1. hexagonal samarium oxide [#164]: DFT-r2SCAN (remark: 4f levels left out) calculated band-gap energy 4.38 eV [observed: Sm2O3 (cubic, Ia-3): band gap 5.0 eV]
2. monazite-type CaSO4 [P21/c]: DD-RSH-CAM calculated band-gap energy 10.74 eV